a-In-Zn-O (cation ratio In:Zn = 5:1), metal atom (of those within 4 Å) whose 1s level changes most at an O vacancy (charge +2) / HSE06 ΔSCF on r2SCAN geometries (remark: not checked against measurements; a learned potential made the glass; some sites aren't minima in HSE06; some sites include a lasting rearrangement of the glass) / 1-standard-deviation spread of the In 3d XPS chemical shift over the 28 sites at which that atom is indium: 0.30 eV